compound; space group; system; method; specific surface energy [J m⁻²]
Hf3SiO8; P-43m; (111) surface; r2SCAN; 1.5
AuNpN; P4/nmm; (001) surface; r2SCAN; 0.9